Calculated properties

Boltzmann equation in the hybrid HSE06 gives Li2SnSe3 (Cc) an off-diagonal share of the lattice thermal conductivity at 300 K in an HSE06 BTE calculation of 3.00 %, an anisotropy factor κ_lat(max)/κ_lat(min) at T = 300 K from the BTE with the HSE06 hybrid functional of 1.59, a smallest principal value of the HSE06 BTE lattice thermal conductivity tensor at 300 K of 2.53 W/(m·K), a phonon ⟨Γ/ω⟩ at 300 K (HSE06, BTE) of 1.89 % and a Tr(κ_ph)/3 at 300 K at the HSE06 level of 3.06 W/(m·K).